First-principles data

We ran r²SCAN on As1 In4 N1 P2 (R3m, #160) (at p = 8 GPa) and found that its volume strain εV is -8.705 %.